Simulation summary

* N DB with two Si back bonds near the Si3N4/GaN interfaces on the polar faces, 2.4 Å into the amorphous Si3N4 from interface 2, the N face, (000-1), of GaN against Si3N4, total charge 0, reaction: N-H + H′2 → N-H′ + HH′: RPBE (remark: one path at one site in one model; an end point may not be fully relaxed; more than one step, with one saddle converged; not checked against measurements) transition state (TS) energy with the non-interacting neutral passivated defect and H2 gas molecule as the reference 1.93 eV